Crystal	Symmetry	Case	Theory	Result
Tl$_5$HF$_4$	C2/m	-	PET-MAD-S 1.6 (machine-learned potential)	Hill shear modulus 8.11 GPa; E$_{VRH}$ 22.46 GPa; Poisson's ratio (Hill) 0.385; longitudinal wave velocity of the polycrystalline aggregate 2.236 km/s; aggregate shear-wave velocity V$_S$ 0.968 km/s; θ$_D$^el 117.8 K
Lu$_3$O$_4$I	P4/mmm	with the lattice vectors of Lu$_3$O$_4$At	PET-MAD-S 1.6 (machine-learned potential)	Hill shear modulus 31.59 GPa; E$_{VRH}$ 80.60 GPa; elastic modulus C$_{11}$ 191.5 GPa; elastic modulus C$_{12}$ 59.51 GPa; elastic modulus C$_{13}$ 3.47 GPa; elastic modulus C$_{33}$ 86.64 GPa
LaTlS2	R-3m	-	MACE-MPA-0 (machine-learned potential)	Hill shear modulus 20.03 GPa; E$_{VRH}$ 51.31 GPa; elastic modulus C$_{11}$ 74.38 GPa; elastic modulus C$_{12}$ 24.35 GPa; elastic modulus C$_{13}$ 25.53 GPa; elastic modulus C$_{33}$ 55.23 GPa
SnGe	P2$_1$	-	PET-OMAD-S (machine-learned potential)	Hill shear modulus 24.28 GPa; E$_{VRH}$ 61.57 GPa; Poisson's ratio (Hill) 0.268; empirically predicted hardness H$_V$ 3.666 GPa; longitudinal wave velocity of the polycrystalline aggregate 3.464 km/s; aggregate shear-wave velocity V$_S$ 1.950 km/s
ScAgZn$_6$	Amm2	-	PET-OMat-S (machine-learned potential)	Hill shear modulus 14.74 GPa; E$_{VRH}$ 41.45 GPa; highest zone-center phonon frequency of the computed cell 256.3 cm^-1; ΔE relative to the P4/mmm configuration 29.35 meV atom⁻¹; Poisson's ratio (Hill) 0.406; longitudinal wave velocity of the polycrystalline aggregate 3.667 km/s
Sc2Ir	I4/mcm	-	PET-OMAD-S (machine-learned potential)	Hill shear modulus 34.52 GPa; E$_{VRH}$ 93.27 GPa; elastic modulus C$_{11}$ 153.1 GPa; elastic modulus C$_{12}$ 97.37 GPa; elastic modulus C$_{13}$ 60.24 GPa; elastic modulus C$_{33}$ 195.3 GPa
TlInF$_6$	R$\bar{3}$	-	PET-MAD-S 1.6 (machine-learned potential)	Hill shear modulus 17.74 GPa; E$_{VRH}$ 43.88 GPa; elastic modulus C$_{11}$ 43.08 GPa; elastic modulus C$_{12}$ 6.59 GPa; elastic modulus C$_{13}$ 27.85 GPa; elastic modulus C$_{33}$ 68.05 GPa
Mo$_2$RuCo$_5$	Amm2	-	MACE-MPA-0 (machine-learned potential)	Hill shear modulus 118.0 GPa; E$_{VRH}$ 302.1 GPa; Poisson's ratio (Hill) 0.280; longitudinal wave velocity of the polycrystalline aggregate 6.178 km/s; aggregate shear-wave velocity V$_S$ 3.413 km/s; θ$_D$^el 493.9 K